Simulation summary

Calculations on the (110) surface of CrCo2Ge [Fm-3m] (6.0 Å film) with HSE06 (remark: doubtful) yield a work function φ of 4.37 eV.
Calculations on W2HfTiSi2Ge6 [C2, #5] with LDA (VWN) (remark: doubtful: it includes the strain energy of another functional's geometry) yield an E_mix (ref. WTiSiGe3 and WHfSiGe3, both C2) of 0.804 meV/atom.
Calculations on Ba2ScTaO6 [Amm2, #38] with r2SCAN yield a length of lattice vector a of 8.306 Å, a lattice constant b of 5.817 Å and a cell parameter along the c axis of 5.825 Å.
With PBEsol, we obtain for the (100) surface of SrMgPt2Zn [I-4m2, #119] (8.3 Å thin film) a work function φ of 3.54 eV.
With r2SCAN, we obtain for Se substituting for P in CrCoP [Pnma] (1 in 8) a DOS near EF (about ±0.4 eV) of 0.832 states/eV per atom, a spin polarisation near the Fermi level of 34.62 %, a total magnetic moment per cell of 20.96 μB and a max. atomic spin moment ms of 2.596 μB.
Calculations on Cd4MnSe4Te [I-4, #82] with HSE06 yield a theoretical width of the largest electronic gap close to EF of 1.445 eV, a theoretical energy separation between the highest filled and lowest empty states of 1.445 eV and a max. atomic spin moment ms of 4.568 μB.
With r2SCAN+rVV10+SOC, we obtain for Sb_Ge in Ti3Ge [Pm-3n, #223] (1 out of 8) a DOS near EF (about ±0.4 eV) of 1.318 states/eV per atom.
With v2-sregTM, we obtain for H_i× in La3GaO [P4/mmm, #123] (25 atoms per supercell) a DOS near EF (about ±0.4 eV) of 0.834 states/eV per atom.
Calculations on the (11-20) surface of TaNbC [P3m1, #156] (7.8 Å thin film) with PBEsol yield a DOS near EF (about ±0.2 eV) of 0.628 states/eV per atom.
Calculations on Zn_Hg in AgHg2InS4 [I-42m, #121] (1 out of 8) with HSE06 yield a theoretical width of the largest electronic gap close to EF of 1.039 eV and a theoretical energy separation between the highest filled and lowest empty states of 1.039 eV.
With HSE06, we obtain for the (100) surface of Sn2MnTe4 [C2/m] (13.5 Å film) (remark: doubtful: it includes the strain energy of another functional's geometry) a γ_surf of 0.21 J m-2.
Calculations on Hf6VAs2 [P-62m, #189] with r2SCAN+SOC yield a DOS near EF (about ±0.2 eV) of 0.695 states/eV per atom.
With PBEsol, we obtain for the (10-10) surface of Pt3Bi4Te2 [P31m, #157] (18.3 Å thin film) a work function φ of 4.65 eV.
Calculations on Cu substituting for Fe in cubic BaFeO3 [Pm-3m] (1 in 7) with HSE06 (remark: doubtful: the cells may differ in a second way, such as a distortion that only some of them made, so their differences needn't come from the stated change) yield a max. atomic spin moment ms of 3.443 μB.
With HSE06, we obtain for Ca4Pd3Zn [Pmm2, #25] a theoretical electronic band gap of 0.00 eV.
Calculations on Al4NP3 [Amm2, #38] with r2SCAN yield a length of lattice vector a of 3.675 Å, a lattice constant b of 7.389 Å and a cell parameter along the c axis of 10.37 Å.
With LAK, we obtain for a neutral Sb vacancy in Zr4AlC2Sb [P-6m2] (32-atom cell) a DOS near EF (about ±0.4 eV) of 0.423 states/eV per atom.
Calculations on the (110) surface of Pt4PdZn5 [P4/mmm] (8.0 Å film) with r2SCAN yield a work function φ of 4.64 eV.
Calculations on the (010) surface of Ti3InN [C2/m, #12] (4.1 Å thin film) with vdW-DF-cx yield a DOS near EF (about ±0.2 eV) of 1.086 states/eV per atom.
With MACE-MPA-0 (machine-learned potential), we obtain for Au_Nb in A15 Nb3In (1 out of 24) an energy of substitution of 0.12 eV.
With optB86b-vdW, we obtain for Bi_Pd in kotulskite (palladium monotelluride) [P6_3/mmc, #194] (12.5% Bi-doped) a DOS near EF (about ±0.4 eV) of 0.558 states/eV per atom.
Calculations on an atomically thin sheet of molybdenum dichloride dioxide [Cc, #9] (layer count 1) with rVV10 yield an E_vac − E_CBM of 6.03 eV.
Calculations on Ru4IrNiAl4 [P4mm, #99] with r2SCAN yield a ΔHf of -0.53 eV atom⁻¹.
With HSE06, we obtain for the (11-20) surface of Mg2Cd3SeTe4 [R3m, #160] (6.8 Å thin film) an E_vac − E_CBM of 3.46 eV.